Computed values

Crystal; Symmetry; Method; Result
hexagonal IrLaSi; P63/mmc; r²SCAN; "width of hyperbolic range 0.00 eV; mean interband ε2 from 800 to 2500 nm 37"
K2MnF5·H2O; P21/m; r²SCAN+U; hole mass (along b) 1.2 m_e
CaTi4Rh5; P4/mmm; r²SCAN; "unscreened plasma energy of free electrons 3.19 eV; least unscreened plasma energy over polarisations 1.71 eV; lowest plasmon 10.75 eV; sunlight absorbed by an opaque piece 45 %; daylight through a 10 nm film 28 %; width of hyperbolic range 0.00 eV"
BaFe(AsO4)2; C2; r²SCAN+U shifted to the HSE06 gap; "refractive index at 589 nm (at 16° from a) 1.92; refractive index at 589 nm (along b) 1.95; refractive index at 589 nm (at 38° from c) 2.77"
rhombohedral Fe2Sr3O8; R-3m; HSE06; theoretical band gap 1.71 eV
Ta2Be; I4/mcm; r²SCAN; "shear modulus 129 GPa; Young's modulus 317 GPa; Poisson ratio 0.23; density 13.9 g/cm³; hydrostatic bulk modulus 197 GPa; universal anisotropy index 0.15"
tetragonal AlGa4Ag3La2; P-4m2; r²SCAN; "width of hyperbolic range 0.00 eV; mean interband ε2 from 800 to 2500 nm 30"
VWMo2; Fm-3m; r²SCAN; volume 15.1 Å³ per atom
orthorhombic Gd2NF3; Ibam; r²SCAN; distance to the next valence band of its spin 0.69 eV
tetragonal Pt5Rh4V4; I4/m; r²SCAN; "mean Bader charge (V) 1.28 e; mean Bader charge (Rh) -0.42 e; mean Bader charge (Pt) -0.70 e"
Ni2PdZn4; I4/mmm; r²SCAN; formation energy -0.26 eV per atom
CsUTaO6; Imma; r²SCAN; "hole mass (along c) 2.1 m_e; hole mass (along b) 2.3 m_e; hole mass (along a) 3.9 m_e"